Calculated properties

We ran BEEF-vdW on CuAl3As2Te2 (P-4m2) (keeping the CuGa3As2Te2 lattice) and found that its computed smallest direct gap is 0.798 eV.

We ran PET-OMAD-S (machine-learned potential) on Sc6Sn2O (Fm-3m) and found that its shear modulus (Hill average) is 42.94 GPa, its Young's modulus (Hill average) is 109.7 GPa, its elastic constant C11 is 123.1 GPa, its elastic constant C12 is 61.67 GPa, its elastic constant C44 is 53.75 GPa and its Poisson's ratio (Hill average) is 0.277.

We ran LDA on ZnHg3Te4 (Amm2) and found that its volume is 32.2 Å³/atom.

When MoPd3 (Pmm2) is calculated with r²SCAN, the volume is 14.9 Å³/atom.

We ran PBEsol on NbPtAg4 (F-43m) and found that its volume is 16.7 Å³/atom.

When NaAgSeTe2 (C2/c) is calculated with PET-OMat-S (machine-learned potential), the formation energy is -0.28 eV/atom.

When IrPt (Pmma) is calculated with r2SCAN-L (remark: doubtful), the mean Fermi velocity is 2.960 10⁵ m/s.

We ran LDA on TiNiGe (P-62m) (keeping the TiPdGe lattice) and found that its density of states within about 0.2 eV of the Fermi level is 0.702 states/eV per atom.